First-principles data

MS-B86bl gives Hf2In2C (R-3m, rhombohedral) (+3% (0001) biaxial strain) a calculated band gap of 0.0 eV.
PBE0 gives Pb2Hf2ZrO8 (C2/m, monoclinic) a calculated band gap of 5.2 eV.